DFT results

| Formula | Space group | Functional | Remark | Mixing energy relative to CsLi2I3 and RbLi2I3 in the Immm structure [meV per atom] |
|---|---|---|---|---|
| CsRbLi4I6 | C2/m | DFT (PBE) | doubtful: the cell and its end members may not have kept one structure | 1.169 |